Calculated properties

r²SCAN on HSE06 geometries run on alpha-Al2O3 [#167], complex of zirconium replacing aluminum and zinc replacing aluminum (Zr_Al–Zn_Al), charge +1, spin 1/2, about C1 symmetry, nucleus: Al with 6 O at 1.85 to 2.02 Å, 2.02 Å from the atom with the most spin finished: aluminum-27 nuclear quadrupole coupling eQV_zz/h = 3.51 MHz, Voronoi atomic spin population ρ = -0.004 electrons
PBEsol run on rock-salt MgO with 4 Cd for Mg in 16 formula units, one quasi-random cell, stress-free, space group P1, pseudocubic axes a ≤ b ≤ c (remark: the same calculation in r2SCAN+rVV10 missed its lab check) finished: soft-mode frequency along the a axis = 263 cm⁻¹, frequency of the soft mode polarized along b = 284 cm⁻¹, soft-mode frequency (E ∥ c) = 261 cm⁻¹, soft-mode fraction of the ionic dielectric tensor component ε_ion,aa = 0.10, fraction of the b-axis ionic permittivity due to the soft mode = 0.09, relative weight of the soft mode in the phonon part of the permittivity (E ∥ c) = 0.21
r²SCAN+rVV10//rev-vdW-DF2 run on the reaction HCOOH* → HCO* + OH* on Ru(0001) precovered with 1.9 chd per nm², 1.59 nm² cell, chd: 1,3-cyclohexadiene (remark: not checked against measurements; an adsorbed state may be short-lived) finished: reaction energy with each species adsorbed separately = -0.82 eV
DD-r²SCAN run on monoclinic ZrO2 [#14], arsenic replacing zirconium (As_Zr), N↑ − N↓ equivalent to 0 μB at q = +1 and 1 μB at q = 0 (remark: one charge is never the lowest (negative U); one vibration describes it poorly; the carrier changes its orbital on the way; the host also self-traps holes; such barriers missed their lab check, and real ones can be far lower) finished: classical barrier for hole capture at charge state 0 (configuration-coordinate diagram) = 0.44 eV, Marcus barrier height for hole trapping at the defect with charge 0 = 0.11 eV
r2SCAN run on amorphous ternary oxide containing gallium and zinc in a mole ratio of 1 to 2, 10 non-hydroxyl O atoms (those within 4 Å of the defect) at interstitial H (charge -1; as a hydroxyl; nearest metals Zn at 2.4 Å, Zn at 2.6 Å, Zn at 2.6 Å, Zn at 2.6 Å and Zn at 2.7 Å) (remark: not checked against measurements; a learned potential made the glass; metals trap two of the electrons, and in HSE06 such forms are almost never as stable as charge +1; includes a lasting rearrangement of the glass; without the cell's charged background, about 0.2 eV higher per unit of positive charge) finished: mean initial-state O 1s core-level shift (CLS) in binding energy vs. the same atoms without the defect = -0.01 eV
rev-vdW-DF2 run on adsorbate-free Nb(110) surface, ordered monolayer of the carboxylic acid C7H6O2 (R-COOH → RCOO* + ½ H2, R = phenyl), molecular coverage 4.34 nm⁻², 2 per periodic cell (remark: this kind of calculation missed its lab check; a carboxylate has bent over, and binds through its carbon too) finished: z_max(molecules) − z_max(uncoated surface), excluding H atoms = 6.0 Å
r²SCAN+rVV10 run on free-standing Hf0.5Zr0.5O2 slab (parent phase: tetragonal P42/nmc, orientation: (112), cation layers: 8), hkl for a 3.6 × 3.6 × 5.2 Å cell, Hf/Zr planes alternating, 1 × (O → 2 Cl) per face per 37 Å² (remark: not checked against measurements; it may have no barrier to the lower form; only metastable) finished: average bond distance in metal layer 1 counting from the face with the higher vacuum energy = 2.170 Å, average bond distance in metal layer 2 counting from the face with the higher vacuum energy = 2.114 Å, average bond distance in metal layer 3 counting from the face with the higher vacuum energy = 2.137 Å, average bond distance in metal layer 4 counting from the face with the higher vacuum energy = 2.136 Å, average bond distance in metal layer 5 counting from the face with the higher vacuum energy = 2.132 Å, average bond distance in metal layer 6 counting from the face with the higher vacuum energy = 2.149 Å
r2SCAN run on amorphous In-Ga-Zn oxide (In:Ga:Zn = 5:1:6), Zn atom (neighbours O at 1.92, 2.02 and 2.04 Å; H at 1.63 Å; nearest metal Zn at 2.91 Å; 1.63 Å from the defect) at interstitial H (charge -1; as H on metal; nearest metals Zn at 1.6 Å, Zn at 1.9 Å, In at 2.0 Å, Zn at 2.2 Å and In at 3.4 Å) (remark: such values missed their lab check; a learned potential made the glass; usually not the lowest form at this charge; the sign means little, as η is near 1) finished: ⁶⁷Zn NQCC (C_Q) = 25.9 MHz, asymmetry ηQ of the quadrupole coupling tensor = 0.94
rev-vdW-DF2 run on bare Ta(110), ordered monolayer of the alcohol C12H26O (R-OH → RO* + ½ H2, R = dodecyl), 3.72 molecules per nm², 2 per cell (remark: not checked against measurements) finished: reaction energy per molecule relative to the uncoated surface and gas-phase molecules (negative = favorable) = -3.16 eV, area-normalised energy of reaction between the uncoated substrate and the vapour (negative when exothermic) = -11.8 eV/nm², substrate work function before coating = 5.02 eV
rev-vdW-DF2 run on Co(CH2CHCH2)(CO)3(ads) on (Co,Si)-terminated CoSi(100) with CH2CHCH2(ads) already present at 2.6 nm⁻², supercell area of 1.56 nm² (remark: this method missed its lab check on clean surfaces; an adsorbed state may be short-lived) finished: adsorption energy relative to that on the clean surface (positive = destabilized) = 0.46 eV
r2SCAN run on hafnon (HfSiO4), Au_i migration, path: the lowest for long-range travel along one line, charge +1 (remark: not checked against measurements) finished: migration barrier at a hydrostatic volumetric strain of -1.5% = 0.188 eV, migration barrier at a hydrostatic volumetric strain of +1.5% = 0.194 eV, Em at -2% biaxial (001) in-plane strain = 0.206 eV, Em at +2% biaxial (001) in-plane strain = 0.147 eV, lowest migration barrier over all orientations with uniaxial stress along [100] giving -1% strain = 0.230 eV, lowest migration barrier over all orientations with uniaxial stress along [100] giving +1% strain = 0.216 eV
PBEsol run on single niobium adatom at the B-type step edge, with its triangular microfacet, on aluminum (111) (remark: the same calculation in r2SCAN+rVV10 missed its lab check on barriers; the adatom is metastable, as it's lower once it enters or rearranges the surface; it may sink or react before it hops; the adatom is partly embedded, or the surface buckles under it) finished: activation energy for adatom hopping along the foot of the step = 0.246 eV